Computed values

crystal & symmetry & case & theory & remark & result \\
\hline
La3YFe4O12 & Im-3m & on the lattice of La3YAl4O12 & DFT-PBEsol & - & density of states within about 0.4 eV of the Fermi energy 0.468 states/eV per atom; spin polarization near the Fermi level -65.99 %; largest local magnetic moment (spin contribution) 2.174 Bohr magnetons \\
trigonal Hf$_2$Pt$_3$Se$_{10}$ & P-3m1, trigonal & at the lattice parameters of Ti$_2$Pt$_3$Se$_{10}$ & LDA (VWN) & - & density of states within about 0.4 eV of the Fermi energy 0.209 states/eV per atom \\
hexagonal ordered VS$_{1.5}$Se$_{0.5}$ & P-6m2, hexagonal & - & PBE+D3(BJ) & - & density of states within about 0.4 eV of the Fermi energy 0.513 states/eV per atom; spin polarization near the Fermi level -17.53 %; largest local magnetic moment (spin contribution) 0.729 Bohr magnetons \\
monoclinic Nb$_3$MoS$_8$ & Cm, monoclinic & (100)-plane biaxial strain: -1.2% & DFT (LDA) & - & density of states within about 0.4 eV of the Fermi energy 0.513 states/eV per atom \\
trigonal Ru$_7$Rh$_2$Pt$_5$ & P3m1, trigonal & (10-10)-plane biaxial strain: +2.4% & DFT-PBEsol & - & density of states within about 0.4 eV of the Fermi energy 1.209 states/eV per atom; elastic strain energy 25.34 meV atom⁻¹; mean in-plane normal stress in the tension-positive convention 11.67 GPa \\
C14 Laves phase NbFe$_2$ & P6$_3$/mmc, hexagonal & - & DFT-PBE & - & density of states within about 0.4 eV of the Fermi energy 1.365 states/eV per atom; spin polarization near the Fermi level -5.49 %; largest local magnetic moment (spin contribution) 1.397 Bohr magnetons \\
cubic Au$_6$SbAsO$_8$ & P23, cubic & - & SCAN & - & density of states within about 0.4 eV of the Fermi energy 0.387 states/eV per atom \\
monoclinic ordered TaW$_{1.5}$Mo$_{0.5}$C$_3$ & Cm, monoclinic & - & DFT (r2SCAN) & - & density of states within about 0.4 eV of the Fermi energy 0.410 states/eV per atom \\
monoclinic ordered Sn$_{0.5}$Si$_{2.5}$Ge$_2$C & Cm, monoclinic & +2.4% strain along the [100] axis, no transverse cell relaxation & SCAN & - & density of states within about 0.4 eV of the Fermi energy 0.047 states/eV per atom; elastic strain energy 5.710 meV atom⁻¹; σ$_{uniaxial}$ (tensile > 0) 4.280 GPa \\
trigonal ordered W$_{0.5}$Mo$_{0.5}$N & P3m1, trigonal & (0001)-plane biaxial strain: +1.5%, cell clamped out of plane & DFT-PBE & - & density of states within about 0.4 eV of the Fermi energy 0.401 states/eV per atom; mean in-plane normal stress in the tension-positive convention 10.25 GPa \\
W2MoVS8 & Pmm2 & - & DFT (LDA) & - & density of states within about 0.4 eV of the Fermi energy 0.244 states/eV per atom \\
monoclinic TaRuO$_4$ & P2$_1$/c, monoclinic & +3.6% strain along the [001] axis, no transverse cell relaxation & DFT-PBEsol & doubtful & density of states within about 0.4 eV of the Fermi energy 0.519 states/eV per atom; spin polarization near the Fermi level -44.16 %; elastic strain energy 15.96 meV atom⁻¹ \\
hexagonal Y$_2$Ni$_{12}$As$_7$ & P-6, hexagonal & (0001)-plane biaxial strain: +1% & DFT-PBE & - & density of states within about 0.4 eV of the Fermi energy 0.616 states/eV per atom; elastic strain energy 1.908 meV atom⁻¹; mean in-plane normal stress in the tension-positive convention 2.179 GPa \\
NbMo2ReS8 & P3m1 & - & DFT-PBE & - & density of states within about 0.4 eV of the Fermi energy 0.379 states/eV per atom; spin polarization near the Fermi level 4.99 %; largest local magnetic moment (spin contribution) 0.186 Bohr magnetons \\
trigonal ordered Ga$_{0.5}$Al$_{2.5}$N$_2$As & P3m1, trigonal & (0001)-plane biaxial strain: +1.5% & DFT-PBE & - & density of states within about 0.4 eV of the Fermi energy 0.101 states/eV per atom; elastic strain energy 4.267 meV atom⁻¹; mean in-plane normal stress in the tension-positive convention 3.051 GPa \\
trigonal Fe$_3$Ir$_6$GeSi$_2$ & P-3m1, trigonal & - & DFT-PBEsol & doubtful & density of states within about 0.4 eV of the Fermi energy 0.886 states/eV per atom \\
ZrMn4Al8 & I4/mmm & at 6 GPa & LAK & - & density of states within about 0.4 eV of the Fermi energy 0.459 states/eV per atom \\
monoclinic ordered Ni$_2$Ge$_{0.25}$Si$_{0.75}$ & Pm, monoclinic & -1.2% [001] uniaxial strain & DFT-PBE & - & density of states within about 0.4 eV of the Fermi energy 0.423 states/eV per atom; elastic strain energy 0.969 meV atom⁻¹; σ$_{uniaxial}$ (tensile > 0) -2.392 GPa \\
orthorhombic Fe$_2$In & Cmmm, orthorhombic & at the lattice parameters of Fe$_2$Al & DFT-PBEsol & - & density of states within about 0.4 eV of the Fermi energy 0.950 states/eV per atom; largest local magnetic moment (spin contribution) 1.805 Bohr magnetons \\
thiospinel iron indium sulfide & - & - & DFT-PBEsol & - & density of states within about 0.4 eV of the Fermi energy 0.380 states/eV per atom; spin polarization near the Fermi level -91.38 %; G$_{VRH}$ 32.77 GPa; VRH Young's modulus 86.49 GPa; elastic stiffness coefficient c$_{11}$ 113.5 GPa; elastic stiffness coefficient c$_{12}$ 63.04 GPa \\
orthorhombic WRuIr$_2$O$_8$ & Pmmm, orthorhombic & (001)-plane biaxial strain: -4.5%, cell clamped out of plane & DFT-PBE & - & density of states within about 0.4 eV of the Fermi energy 0.437 states/eV per atom; elastic strain energy 116.2 meV atom⁻¹; mean in-plane normal stress in the tension-positive convention -41.59 GPa \\
HfTi4Se10 & P-3m1 & - & r2SCAN+rVV10 & - & density of states within about 0.4 eV of the Fermi energy 0.230 states/eV per atom \\
tetragonal Pb$_3$ZrNb$_2$O$_9$ & P4/mmm, tetragonal & (001)-plane biaxial strain: +2%, cell clamped out of plane & DFT-PBEsol & - & density of states within about 0.4 eV of the Fermi energy 0.317 states/eV per atom; elastic strain energy 13.43 meV atom⁻¹; mean in-plane normal stress in the tension-positive convention 7.976 GPa \\
monoclinic Cu$_7$GeO$_8$ & Cm, monoclinic & - & DFT (LDA) & - & density of states within about 0.4 eV of the Fermi energy 0.566 states/eV per atom \\